[r2SCAN meta-GGA] alpha-quartz SiO2 in P3221, C on Si's site next to interstitial K, charge +1, C1 symmetry (remark: may depend on the cell's size and k-points): mean distance from C to 2 O neighbours (for the defect's C) = 1.359 Å, net spin moment = 0 μB
[RPBE at r2SCAN's lattice] monoclinic HfO2 in P21/c, C on O's site next to Y on Hf's site, charge +3, at a 3-fold site of O, C1 symmetry: mean distance from C to 2 O neighbours (for the defect's C) = 1.300 Å